Simulation summary

η-Ti3Zn3O
functional: r2SCAN+rVV10
density: 6.45 g/cc
E_hull (compound itself excluded from the hull): -16 meV/atom
E_coh: 4.29 eV atom⁻¹
N(E_F): 0.63 per eV per atom

monoclinic Rb2ZrSe3 (space group C2/c)
functional: HSE
theoretical minimum vertical gap between the valence and conduction bands: 2.11 eV

yavapaiite-type SrGe(PO4)2 (space group C2/m)
functional: r²SCAN
particle elongation (Gibbs–Wulff construction): 1.05
flatness of the equilibrium crystal shape: 1.44
dominant facet family's share of the equilibrium crystal shape (ECS) area: 61 %
average surface energy γ_avg of the Wulff particle: 0.75 J/m²
E_f of a 5 nm nanoparticle: -2.466 eV atom⁻¹
Wadell sphericity of the Wulff polyhedron: 0.829

monoclinic PHSF2 (space group P21/c)
functional: HSE
theoretical minimum vertical gap between the valence and conduction bands: 5.62 eV

Sc11Nb3O24 (space group P1)
functional: G0W0@r2SCAN
theoretical G0W0 band gap: 5.18 eV

ZrTi3Ge2 (space group I4mm)
functional: r²SCAN
shear modulus G: 71 GPa
Young modulus: 180 GPa

monoclinic cadmium pyrotantalate (space group C2/m)
functional: r²SCAN
single-particle level of the hole polaron measured from the VBM: 1.00 eV
STH binding energy: 0.333 eV

orthorhombic MgAl2SiN4 (space group Pmn21)
functional: RPBE
remark: +0.30 eV on another face
DFT (RPBE) adsorption energy for H*: -0.68 eV